First-principles data

r²SCAN gives an O atom (bonded to 1 Ga and 3 Zn; 3.84 Å from the defect) at interstitial H (charge -1; as H on metal; nearest metals Zn at 1.7 Å, Zn at 1.8 Å, Ga at 2.2 Å, Zn at 2.9 Å and Zn at 3.1 Å) in amorphous In-Ga-Zn oxide (In:Ga:Zn = 1:1:2) (remark: not checked against measurements; a learned potential made the glass; usually not the lowest form at this charge; includes a lasting rearrangement of the glass; without the cell's charged background, about 0.2 eV higher per unit of positive charge; with the core hole its sign may differ) an initial-state ΔBE(O 1s) vs. the O mean in the defect-free film of 0.42 eV and an initial-state chemical shift of the O 1s XPS binding energy from the same atom's defect-free value of -0.06 eV.

ωB97M-V/SMD//B3LYP-D4 gives the aqueous cleavage of the B-N bond of B(OH)2-NHBH2 (a cluster model of boron nitride) by HF (3 further explicit waters, etchant at 1 mol/L, associative path) (remark: this method missed its lab check; the change with temperature is unreliable) a free energy of activation ΔG_act (80 °C, max. rise from reactants or any prior minimum) of 78.9 kJ mol⁻¹ and a common logarithm of the transition-state theory (TST) rate per bond per second in 1 molar etchant at 80 °C of 1.2.

PBE0-D3(BJ)//ωB97X-D3(BJ) gives the gas-phase dissociative ionization e⁻ + GeMe(vinyl) → GeMe + C2H3⁺ + 2 e⁻ (remark: not checked against measurements) a thermochemical threshold at 0 K of 11.82 eV.

B2GP-PLYP-D3(BJ)//ωB97X-D3(BJ) gives gaseous iPr (name: isopropyl radical) (remark: not checked against measurements; more diffuse functions might bind the anion more; the ion is at best metastable) a vertical detachment energy of the anion of 0.09 eV.

r2SCAN+rVV10 gives magnesium-doped Hf₀.₅Zr₀.₅O₂ in the polar Pca2_1 phase, Mg on 3.12% of cation sites with compensating V_O on 1.56% of O sites ((111) film biaxially strained by +3%, one Zr₁₆Hf₁₅MgO₆₃ SQS, P reversal in 32 f.u., lowest path found, path unconstrained) (remark: not checked against measurements) a polarization reversal barrier of 24.5 meV per formula unit.

r2SCAN+rVV10 gives H2 adsorbed on amorphous Ta2O5 with 4.7 OH per nm², carrying the product of Mo(CO)6 → Mo(CO)5* + CO (1.27 nm² cell) (remark: not checked against measurements; one patch of a glass that a learned potential made; the slab has a lower form) a non-dissociative adsorption energy (negative if bound) of -0.12 eV.

optB88-vdW//r2SCAN+rVV10 predicts that the reaction O-H* + MoCl5 → O-MoCl4* + HCl at a full inhibitor layer of 1,2,4-triazole (bound by triazole + OH* → C2H2N3* + H2O; 2.7 per nm²) on amorphous Al₂O₃ with 7.2 OH per 100 Å² of surface (1.11 nm² surface unit cell) (remark: not checked against measurements; one patch of a glass that a learned potential made; the slab has a lower form) has an apparent activation energy relative to the separated reactants of -0.50 eV, an Ea from the adsorbed state of 1.26 eV, a change in transition-state energy due to the inhibitor (inhibited − uninhibited, most favorable site on each) of 0.73 eV, a ΔE, separated reactants → adsorbed products of -1.37 eV and a reaction energy from the separated reactants to the separated products of -1.00 eV.

rev-vdW-DF2 gives dissociation of adsorbed Al(C₂H₅)₂Br into Al(C₂H₅)₂* and Br* on Al-terminated Al₃Ta(110) (remark: this method missed its lab check) an activation energy from the adsorbed reactant of 0.40 eV and an Ea,app (from the gas-phase reactant) of -1.35 eV.

PBEsol gives a rutile cell of 8 TiO₂ formula units with 1 Ti replaced with Mg and 1 O atom removed ((110) layer lattice-matched by strain to SnO₂, lowest in energy of the arrangements tried, space group P1, parent rutile cell axes with a ≤ b) (remark: the same calculation in PBEsol on the r2SCAN+rVV10 structure missed its lab check; for one orientation of the dopants) an optical dielectric constant along the a axis of 5.57, a bb component of the electronic dielectric tensor of 5.55 and a high-frequency dielectric constant along c of 5.81.

RPBE//rev-vdW-DF2 predicts that the (100) surface of Ni2Si (Pnma) (outer planes as cut: Ni/Ni/Ni/Ni at depths of 0.0/0.6/1.1/1.7 Å, axes: 5.0 × 3.7 × 7.0 Å) (remark: not checked against measurements) has a surface energy per unit area (at mid-range chemical potentials) of 2.33 J m⁻².

DD-r2SCAN gives Mn replacing Ga in monoclinic gallium(III) oxide (global-minimum configuration found for each charge state) (remark: the supercell may bias an open shell's anisotropy; not checked against measurements) a biaxial strain coefficient of the formation energy, (001) plane, tensile strain positive, charge state q = 0 of -24 meV/% and a formation energy change per unit tensile strain under [100] uniaxial stress, defect charge 0 of 20 meV/%.

r²SCAN gives interstitial H segregated to the RuAl(110)/TiN(111) interface with N termination of the TiN (one solute per 1.64 nm² of interface, lattice-matched at 13:21 surface cells with a 11.3° twist, mismatch strain of 1.7% and -1.2% taken up by TiN) (remark: not checked against measurements; an idealized interface, with no sites tried inside the TiN) a ΔE_seg for the preferred segregation site, vs an interstitial site in bulk RuAl (<0 = bound) of -0.26 eV.

ωB97M-V/C-PCM//B3LYP-D4 gives the aqueous cleavage of the Hf-N bond of Hf(NH2)3-NHHf(NH2)3 (a cluster model of a nitrogen-rich nitride of Hf) by H3PO4 (3 further explicit waters, etchant at 1 mol/L, an alternative to the lowest path found, a path on which the metal first binds the new group) (remark: this method missed its lab check; the metal has fewer neighbors than in many solids, so may react far more easily than its film; the metal may hold too few waters; ωB97M-V's barriers on metals are below measured ones; forms with a further bridge, which can be much lower, were left out) a free energy of activation ΔG_act (25 °C, max. rise from reactants or any prior minimum) of 90.9 kJ mol⁻¹.

optB88-vdW//rev-vdW-DF2 gives AlCl₃ adsorbed on the Ir(111) surface (remark: the same calculation in rev-vdW-DF2 missed its lab check) an adsorption energy ΔE_ads (exothermic negative) of -2.04 eV and an E_form (ref. Al(s), HCl(g), H₂(g)) of -5.32 eV.

ωB97X-D3(BJ) gives gaseous TiF4(NHMe2) (name: (dimethylamine)tetrafluorotitanium) a Hirshfeld charge of the titanium atom of 0.69 e, a Hirshfeld charge q(F) per atom of -0.24 e and a Hirshfeld charge on the dimethylamine ligand of 0.27 e.

r2SCAN-D4//ωB97X-D3(BJ) predicts that the gas-phase dissociative electron attachment e⁻ + HfF(OH)2 → Hf(OH)2⁻ + F (remark: not checked against measurements) has a thermochemical threshold at 0 K of 6.70 eV.